Calculated properties

Formula & Case & Theory & Remark & Lower limit of log10 of the uptake rate on W(110) over that on SiO2 (150 °C) & Lower limit of log10 of the uptake rate on W(110) over that on SiO2 (250 °C) & Lower limit of log10 of the uptake rate on W(110) over that on SiO2 (350 °C) & Upper limit of log10 of the uptake rate on W(110) over that on SiO2 (150 °C) & Upper limit of log10 of the uptake rate on W(110) over that on SiO2 (250 °C) & Upper limit of log10 of the uptake rate on W(110) over that on SiO2 (350 °C) \\
\hline
bare tungsten(110) versus amorphous SiO2, OH coverage 4.1 nm⁻² & initial uptake of HfCl4 after the inhibitor iodoethane (100 Pa; a full layer wherever it stays), precursor supplied at 10 Pa & transition-state theory on optB88-vdW//r²SCAN+rVV10 (no better than guessing on published processes) & r2SCAN+rVV10 missed its lab check on sticking probabilities; first steps on ideal surfaces, not a film's selectivity; one patch of a glass that a learned potential made; the limits are for a further step that takes 1 s or no time; the slab has a lower form; this approach missed its lab check on selectivity; uptake on W(110) is rough & -14.9 & -15.5 & -15.8 & -2.0 & -2.4 & -2.7 \\